First-principles data

According to HSE06 hybrid DFT, the (Be_{Ga} + Zn_{Ga}) complex in monoclinic Ga2O3 has a net spin moment (charge 0) of 0 μB, a net spin moment (charge -1) of 1 μB and a net spin moment (charge -2) of 0 μB.